crystal & space group & case & method & lowest zone-center optical phonon frequency (negative if imaginary) [cm^-1] & mean high-frequency relative permittivity & static refractive index n(0) averaged over directions \\
\hline
Ba$_3$Ti$_2$O$_7$ (barium titanium oxide) & Fmm2, no. 42 & -1.5% uniaxial deformation along [010] & DFT-PBEsol & 77.84 & 5.432 & 2.331 \\